Simulation summary

the reaction RuO(CH2CHCHCH2)* → Ru(CH2CHCHCH2)* + O* on Ru(0001)
functional: RPBE//rev-vdW-DF2
remark: this method puts whole depositions too far uphill
energy of reaction with all species adsorbed separately: -0.33 eV